* Ba4RhAgZn2 (P-6m2): r2SCAN phonon energy ħω below which 50% of the resistivity ρ(77 K) arises 7.1 meV
* rhombohedral CoPt3O8 (R-3m, no. 166), 300 K: r2SCAN+rVV10 wavenumber below which modes carry 50% of the heat in a polycrystal with 100 nm grains 116 cm^-1, wavenumber below which modes carry 90% of the heat in a polycrystal with 100 nm grains 229 cm^-1
* triclinic TiV3O8 (P1, no. 1): r2SCAN+U and HSE06 (remark: signs depend on the cell's orientation) piezoelectric constant e21 0.33 C m⁻², piezoelectric constant e22 -0.48 C m⁻², piezoelectric constant e23 0.15 C m⁻², piezoelectric constant e24 0.04 C m⁻², piezoelectric constant e25 0.02 C m⁻², piezoelectric constant e26 -0.15 C m⁻²
* hexagonal LaPd6Si4 (P-6m2, no. 187): r2SCAN superconducting gap parameter Δ 0.022 meV, London penetration depth λ_L 63 nm, coherence length 3200 nm, renormalized Sommerfeld coefficient γ_0(1 + λ_ep) 13 mJ/(K² mol of formula units), N(E_F) for both spins 0.38 per eV per atom, plasma energy ħω_p 3.7 eV
* Sr2MgAs2 (Cmc21): r2SCAN+rVV10 average frequency weighted by the Sr partial VDOS 112 cm^-1, average frequency weighted by the Mg partial VDOS 235 cm^-1, average frequency weighted by the As partial VDOS 138 cm^-1
* altaite (lead telluride): r2SCAN and r2SCAN+rVV10 ε_∞ 23.5, lattice contribution to the static dielectric constant 247, optical index n 4.84, birefringence magnitude 0.000, reflectance R (hν < E_g) 0.433, electronic polarisability 14.4 Å³ per formula unit; vs lab value: electronic permittivity 33 (300 K), refractive index 5.7 (infrared)
* monoclinic ZnGeN2 (zinc germanium nitride) (P21/c, no. 14), 600 K: r2SCAN frequency at 50% cumulative lattice thermal conductivity 62 cm^-1, frequency at 90% cumulative lattice thermal conductivity 136 cm^-1
* monoclinic Y2ZnPtO6 (P21/c, no. 14), holes: r2SCAN+SOC thermoelectric power at 600 K and a carrier density of 1e+18 cm⁻³ 721 μV K⁻¹, thermoelectric power at 600 K and a carrier density of 1e+19 cm⁻³ 522 μV K⁻¹, thermoelectric power at 600 K and a carrier density of 1e+20 cm⁻³ 326 μV K⁻¹, thermoelectric power at 600 K and a carrier density of 1e+21 cm⁻³ 138 μV K⁻¹
* WMoS4 (P-6m2): r2SCAN and r2SCAN+rVV10 (remark: signs depend on the cell's orientation) lattice-mediated part of the Pockels coefficient r22 -0.03 pm/V
* PrCd3P3 (P63/mmc), at 300 K: r2SCAN frequency at 50% cumulative lattice thermal conductivity 50 cm^-1, frequency at 90% cumulative lattice thermal conductivity 113 cm^-1
* monoclinic KTbGeS4 (P21, no. 4): r2SCAN+rVV10 ΔE_f -1.48 eV per atom
* Ag4Bi2O5 (Pnna), holes: r2SCAN+SOC thermoelectric power at room temperature and a carrier density of 1e+18 cm⁻³ 698 μV K⁻¹, thermoelectric power at room temperature and a carrier density of 1e+19 cm⁻³ 500 μV K⁻¹, thermoelectric power at room temperature and a carrier density of 1e+20 cm⁻³ 303 μV K⁻¹, thermoelectric power at room temperature and a carrier density of 1e+21 cm⁻³ 116 μV K⁻¹
* BaFe2(P2O7)2 (C2/c), at 300 K: r2SCAN+U frequency at 50% cumulative lattice thermal conductivity 66 cm^-1, frequency at 90% cumulative lattice thermal conductivity 256 cm^-1
* monoclinic HgCdTe2 (Cm, no. 8), holes: HSE06+SOC thermoelectric power at room temperature and a carrier density of 1e+18 cm⁻³ 443 μV K⁻¹, thermoelectric power at room temperature and a carrier density of 1e+19 cm⁻³ 250 μV K⁻¹, thermoelectric power at room temperature and a carrier density of 1e+20 cm⁻³ 92 μV K⁻¹, thermoelectric power at room temperature and a carrier density of 1e+21 cm⁻³ 27 μV K⁻¹
* tetragonal Sr2Rh4ZnAs3 (P-4m2, no. 115): r2SCAN a-axis resistivity at room temperature 52 uOhm cm, c-axis resistivity at room temperature 53 uOhm cm
* hexagonal InS (indium monosulfide) (P-6m2, no. 187): r2SCAN+rVV10 and r2SCAN Raman shift of the strongest line 144 cm^-1, Raman peak area percent (strongest line) 63, scattering efficiency of the most intense Raman band 4600 ×10⁻⁹ per cm per sr, total Raman scattering efficiency 7300 ×10⁻⁹ per cm per sr, average electronic dielectric constant 6.25